First-principles data

CsBiO2 [R-3m, rhombohedral] by PBE+D3(BJ) → average volume per atom 20.5 A^3/atom